Computed values

Compound	System	Functional	Remark	Thermodynamic threshold (T = 0 K) [eV]
Cl atom elimination from SeCl(NH₂) upon gas-phase electron capture to leave the Se(NH₂)⁻ anion	-	B2GP-PLYP-D3(BJ)//ωB97X-D3(BJ)	not checked against measurements	1.18
gas-phase dissociative electron attachment e⁻ + Co(CO)2(NO)(CNMe) → Co(CO)2(NO) + CNMe⁻ (as loosely held pieces)	CNMe: methyl isocyanide	B2GP-PLYP-D3(BJ)//ωB97X-D3(BJ)	not checked against measurements	1.98
gas-phase dissociative ionization e⁻ + Ru(cod)(CO)2 → Ru(cod)(CO) + CO⁺ + 2 e⁻	cod: 1,5-cyclooctadiene	ωB97M-V//ωB97X-D3(BJ)	not checked against measurements	15.90
gas-phase dissociative electron attachment e⁻ + FeCp(NH2) → Fe(NH2) + Cp⁻	-	PBE0-D3(BJ)//ωB97X-D3(BJ)	not checked against measurements; a ground state's spin is unsure	1.90